r²SCAN+D3(BJ) run on Sn₃TeS₃Se₂ in No. 8 finished: softest optical mode frequency at q = 0 (negative if unstable) = 52.53 cm-1
DFT (PBEsol) run on Al₂PSb in No. 160 finished: softest optical mode frequency at q = 0 (negative if unstable) = 41.37 cm-1
SG4 run on K3F2Br in Immm, +1.5% uniaxial strain along [100] finished: softest optical mode frequency at q = 0 (negative if unstable) = 45.28 cm-1, mean electronic dielectric constant ε∞ = 2.206, static refractive index n(0) averaged over directions = 1.485
HSE06 hybrid DFT run on Ta2Ni in I4/mmm finished: softest optical mode frequency at q = 0 (negative if unstable) = 97.59 cm-1
PET-MAD-S 1.6 (machine-learned potential) run on InGaPAs in No. 160 finished: softest optical mode frequency at q = 0 (negative if unstable) = 42.96 cm-1
r2SCAN meta-GGA run on Na₂KPS₄ in No. 121 finished: softest optical mode frequency at q = 0 (negative if unstable) = 70.51 cm-1, mean electronic dielectric constant ε∞ = 3.394, static refractive index n(0) averaged over directions = 1.842, ne − no = 0.000
r2SCAN meta-GGA run on HfRu₂Ge in No. 123 finished: softest optical mode frequency at q = 0 (negative if unstable) = 106.6 cm-1, isotropically averaged linear thermal expansion coefficient (TEC) at 300 K = 7.914 ppm/°C, macroscopic Grüneisen parameter at 300 K = 2.094
DFT (PBEsol) run on Lu₂BiSbO₆ in No. 146, under biaxial strain of -1% in the (0001) plane finished: softest optical mode frequency at q = 0 (negative if unstable) = 79.40 cm-1, mean electronic dielectric constant ε∞ = 5.235, static refractive index n(0) averaged over directions = 2.288, ne − no = -0.047
r2SCAN meta-GGA run on θ-Al₂O₃, under uniaxial strain of -1.5% in the [010] direction finished: softest optical mode frequency at q = 0 (negative if unstable) = 193.2 cm-1, mean electronic dielectric constant ε∞ = 2.967, static refractive index n(0) averaged over directions = 1.722; vs lab value: unstrained Al2O3 (R-3c): electronic permittivity = 3.1 (single crystal, 300 K); unstrained Al2O3 (phase not stated): refractive index = 1.7
DFT (PBEsol) run on Zr₂InN in No. 166 finished: softest optical mode frequency at q = 0 (negative if unstable) = 89.82 cm-1
DFT-LDA run on MgRuNiAl in No. 216 finished: softest optical mode frequency at q = 0 (negative if unstable) = 199.7 cm-1
r2SCAN meta-GGA run on Y₂LuInO in No. 123, pressure: 15 GPa finished: softest optical mode frequency at q = 0 (negative if unstable) = 121.2 cm-1
SevenNet-0 (machine-learned potential) run on Pt₅Au in No. 123, under biaxial strain of -1.2% in the (001) plane finished: softest optical mode frequency at q = 0 (negative if unstable) = 37.95 cm-1
DFT (PBEsol) run on Rb2CdZrO4 in I-4 finished: softest optical mode frequency at q = 0 (negative if unstable) = 59.37 cm-1, mean electronic dielectric constant ε∞ = 3.338, static refractive index n(0) averaged over directions = 1.827, ne − no = -0.041
vdW-DF2 run on BaHOBr in No. 186, at the lattice parameters of SrHOBr finished: softest optical mode frequency at q = 0 (negative if unstable) = 26.39 cm-1
WC run on HfRuRhIn in No. 216 finished: softest optical mode frequency at q = 0 (negative if unstable) = 152.9 cm-1
PET-MAD-S 1.6 (machine-learned potential) run on Zn₅STe₄ in No. 82 finished: softest optical mode frequency at q = 0 (negative if unstable) = 68.94 cm-1
DFT (PBEsol) run on Ba₂AgCu in No. 160 finished: softest optical mode frequency at q = 0 (negative if unstable) = 48.45 cm-1
SevenNet-0 (machine-learned potential) run on Mg₃SSeTe in No. 8 finished: softest optical mode frequency at q = 0 (negative if unstable) = 66.88 cm-1
BLYP run on LaAuO2 in R-3m, +1.5% biaxial strain in the (0001) plane finished: softest optical mode frequency at q = 0 (negative if unstable) = 75.33 cm-1
HSE06 hybrid DFT run on La₄Pt in No. 10 finished: softest optical mode frequency at q = 0 (negative if unstable) = 35.91 cm-1
PET-MAD-S 1.6 (machine-learned potential) run on CaLuS₂ in No. 123 finished: softest optical mode frequency at q = 0 (negative if unstable) = 104.7 cm-1
r2SCAN meta-GGA run on RbNaPtF6 in P312 finished: softest optical mode frequency at q = 0 (negative if unstable) = 44.75 cm-1
HSE06 hybrid DFT run on ZrSnO₄ in No. 109 finished: softest optical mode frequency at q = 0 (negative if unstable) = 83.00 cm-1